We ran DFT-r2SCAN on an O atom (bonded to 1 In and 2 Ga; 3.12 Å from the defect) at interstitial H (charge +1; as a hydroxyl; nearest metals Ga at 2.5 Å, In at 2.7 Å, Zn at 2.8 Å, Ga at 3.1 Å and In at 3.1 Å) in non-crystalline In–Ga–Zn oxide with [In]:[Ga]:[Zn] = 3:2:1 (remark: such values missed their lab check; a learned potential made the glass; includes a lasting rearrangement of the glass) and found that its ¹⁷O quadrupole coupling constant (C_Q) is 3.83 MHz and its quadrupole asymmetry parameter η is 0.79.
When hexagonal WC (space group P-6m2) (WC-type structure, in compression along [0001], other stresses relaxed) is calculated with RPBE, the compressive Cauchy stress at a compressive strain of 12% is 139.3 GPa, the compressive Cauchy stress at a compressive strain of 14% is 169.5 GPa, the compressive Cauchy stress at a compressive strain of 16% is 199.3 GPa, the compressive Cauchy stress at a compressive strain of 18% is 219.7 GPa, the compressive Cauchy stress at a compressive strain of 19% is 216.3 GPa and the compressive Cauchy stress at a compressive strain of 20% is 210.3 GPa.
When Si-site Zn (Zn_Si) in zinc blende SiC (net spin 2 μB at charge 0 and 1 μB at charge -1) is calculated with DD-r2SCAN (remark: such values missed their lab check), the E_em^vert (e⁻ capture, initial q = 0) is 1.31 eV, the vertical excitation energy from the defect level to the CBM, initial charge state -1 is 1.97 eV, the vertical transition energy for radiative hole capture, initial charge state -1 is 0.63 eV and the vertical absorption energy for exciting a valence band electron to the defect at charge 0 is 1.29 eV.
We ran harmonic transition-state theory on rev-vdW-DF2 on the reaction Rh(cod)(Cp)* + O* → Rh(cyclo[CCHCHCHCH])(cod)* + OH* on Rh(111) (cod: 1,5-cyclooctadiene) (remark: this method missed its lab check on barriers; an adsorbate's ring lies on the surface, and has nearly left its metal) and found that its base-10 logarithm of the per-site reverse rate constant in s⁻¹ at 300 °C and unit coverages is -10.6.
When the band of the rock of CH3 bonded to Si (mixed with the wag of SiH2 bonded to C and Ge; the higher in wavenumber of 2 such; 2 modes per cell) at the reacting site after the step SiH3CH3(g) → SiH2CH3* + H* (at the two atoms of one dimer (bare Ge and bare Ge)) on otherwise hydrogen-saturated 2×1 silicon (001) surface (2.4 nm² cell) is calculated with r2SCAN+rVV10 (remark: not checked against measurements; the product may have lower forms), the I_IR per cell (E ⊥ surface) is 110 km/mol.
When a defect pair of N-site As and Ga-site Mn (As_N–Mn_Ga) in hexagonal GaN (in its lowest form at each charge) is calculated with DFT-r2SCAN (remark: not checked against measurements), the Ω_rel at q = 0 is 16.7 Å³, the slope of the defect formation energy versus biaxial strain in the (001) plane (tensile positive) for charge state 0 is -430 meV/% and the strain coefficient of the formation energy for uniaxial stress along [100], tension positive, charge state q = 0 is -145 meV/%.
When the RC for gas-phase oxidative addition of SiH2Cl2 at Rh(Me-amd)(CO)2 (→ RhH(Me-amd)(SiHCl2)(CO)2) (singlet; Me-amd: N,N'-dimethylacetamidinate) is calculated with PW6B95-D3(BJ)//ωB97X-D3(BJ) (remark: not checked against measurements), the enthalpy change from the free reactants at 298 K is -28.0 kJ/mol.
When a surface Ti atom (bonded to 5 N, and to O of the adsorbate; 0.2 Å above the adsorbate-free surface's top heavy atom) beside the adsorbed product of the step MeOH → OMe* + H* (MeOH dissociates at a bond to H) on bare, unpassivated (100) TiN (coverage 0.86 per nm²) is calculated with PBEsol ΔSCF on r2SCAN+rVV10 geometries (remark: its lab check passed, but had no case like this; the program warned about the relaxation's electronic state; the product may have lower forms), the Ti 2p3/2 core-level shift with respect to the substrate line is 0.74 eV.